Formula, System, Theory, Remark, Result
AlH2(N(CH3)3) adsorbed on Al/Co-terminated CoAl(110), -, rev-vdW-DF2, -, Bader net charge Q_ads 0.69 e; adsorption-induced work function shift Δφ for a surface area of 0.91 nm² per adsorbate -2.67 eV; highest harmonic vibrational frequency of the adsorbate 3045 cm⁻¹
Ti(NH)Cl(ads) on TiN(100) with N/Ti termination, -, rev-vdW-DF2, -, Bader net charge Q_ads -0.35 e; adsorption-induced work function shift Δφ for a surface area of 1.07 nm² per adsorbate 0.58 eV; highest harmonic vibrational frequency of the adsorbate 3436 cm⁻¹
Ti(NMe2)4 adsorbed on bare RuAl(110), "non-dissociative adsorption, θ = 1.00 nm⁻²", r²SCAN+rVV10, -, sum of the net atomic Bader charges over the adsorbate -0.13 e; adsorption-induced work function change -1.44 eV
HBr adsorption on the bare alpha-quartz SiO2(0001) slab capped by siloxane bridges, "non-dissociative adsorption, θ = 0.70 nm⁻²", r²SCAN+rVV10, -, "sum of the net atomic Bader charges over the adsorbate 0.00 e; adsorption-induced change in vacuum level, ΔE_vac 0.24 eV"
CH3N(CH2)NH2 adsorbed on the Ni (111) facet, -, rev-vdW-DF2, -, Bader net charge Q_ads -0.10 e; adsorption-induced work function shift Δφ for a surface area of 0.85 nm² per adsorbate -1.69 eV; highest harmonic vibrational frequency of the adsorbate 3331 cm⁻¹
adsorbed MoOF on Mo(110) with preadsorbed O at 6.2 atoms/nm², slab cell with a surface area of 1.12 nm², rev-vdW-DF2, "the layer rearranges into a higher form than its reference, and a lower one may exist", "Bader net charge Q_ads -0.71 e; work function change upon adsorption, ΔΦ 0.37 eV; highest harmonic vibrational frequency of the adsorbate 641 cm⁻¹"
"Mo(PF3)4/MoSi2(10-11) (hexagonal phase, Si termination)", -, rev-vdW-DF2, -, Bader net charge Q_ads -0.01 e; adsorption-induced work function shift Δφ for a surface area of 1.78 nm² per adsorbate 0.11 eV; highest harmonic vibrational frequency of the adsorbate 863 cm⁻¹
BuNH2 adsorbed on bare monoclinic WO3(001), "non-dissociative adsorption, θ = 0.92 nm⁻²", r²SCAN+rVV10, -, "sum of the net atomic Bader charges over the adsorbate 0.16 e; adsorption-induced change in vacuum level, ΔE_vac -0.75 eV"
"atomic S/Ir(111), clean surface", adsorbate surface density 0.98 × 10¹⁸ m⁻², r²SCAN+rVV10, -, sum of the net atomic Bader charges over the adsorbate -0.25 e; adsorption-induced work function change -0.12 eV; absolute net spin population of the adsorbate from Hirshfeld analysis 0.00 Bohr magnetons
"N2H4 adsorbed on Ru(0001), with a quarter layer of O in hcp hollows (2×2)", "coverage 0.99 per nm², intact", r²SCAN+rVV10, -, sum of the net atomic Bader charges over the adsorbate 0.20 e; adsorption-induced work function change -0.46 eV
SiN adsorbed on the Rh (111) facet, -, rev-vdW-DF2, -, Bader net charge Q_ads -0.17 e; adsorption-induced work function shift Δφ for a surface area of 1.01 nm² per adsorbate -0.10 eV; highest harmonic vibrational frequency of the adsorbate 643 cm⁻¹
TiCl4 adsorbate on a bare α-Al2O3(0001) slab, "non-dissociative adsorption, θ = 0.73 nm⁻²", r²SCAN+rVV10, "partly dissociated, with a bond stretched by over 18%", "sum of the net atomic Bader charges over the adsorbate -0.53 e; adsorption-induced change in vacuum level, ΔE_vac 0.55 eV"